Calculated properties

| formula | symmetry | functional | real part of the dielectric constant at a wavelength of 633 nm | dielectric loss factor ε″ at 633 nm wavelength |
|---|---|---|---|---|
| La2Rh4Ge3Bi | P-4m2, tetragonal | r2SCAN | -2.4 | 14 |
| Ba3Pt8In | R3m, rhombohedral | r2SCAN | 4.4 | 27 |
| ZrCuIn | P-62m, hexagonal | r2SCAN | 3.4 | 22 |
| Pd2TaIn | P4/mmm, tetragonal | r2SCAN | -3.7 | 14 |
| CaCu2Al2 | P4/nmm, tetragonal | r2SCAN | -15 | 13 |
| CaY2Cu9 | R-3m | r2SCAN | -11 | 13 |
| BaPd3P2 | C2/m | r2SCAN | -2.5 | 10 |
| ScZr2Ir4Zn | R-3m, rhombohedral | r2SCAN | 2.4 | 15 |
| Ba2AgGaN | P2_1/m, monoclinic | r2SCAN+rVV10 | 2.5 | 5.5 |
| Zr3InN | Pmmm | r2SCAN | 2.4 | 21 |
| Pt8Zn | I4/mmm, tetragonal | r2SCAN | -18 | 22 |
| Ba2Ag5Au12 | R-3m | r2SCAN | -13 | 11 |